First-principles data

An O atom (bonded to 2 Ga and 1 Zn; 2.20 Å from the defect) at an O vacancy (charge 0; the missing O was bonded to 3 Ga; nearest metals Ga at 1.6 Å, Ga at 1.7 Å, Ga at 2.1 Å, Zn at 2.8 Å and Ga at 3.0 Å) in a-GaZnO (Ga:Zn = 5:1) was studied in r2SCAN (remark: not checked against measurements; a learned potential made the glass; with the core hole its sign may differ), where its initial-state O 1s binding-energy shift (relative to its element's mean in the defect-free film) equals -0.20 eV and its initial-state O 1s binding-energy shift (relative to the same atom without the defect) equals 0.07 eV.
The band of the C-C stretch of CH bonded to two C and Ir (mixed with the bend of CH bonded to two C and Ir; skeletal bend at Ir bonded to two C and 9 Ir; the lower in wavenumber of 2 such; one mode per cell) at the reacting site before the step C5H5* + H* → CpH (earlier: CpH dissociates at a bond to H) on pristine Ir(111) slab (1.0 nm² cell) was studied in PBEsol (remark: not checked against measurements), where its infrared intensity (per cell, field normal to the surface) equals 0.6 km/mol.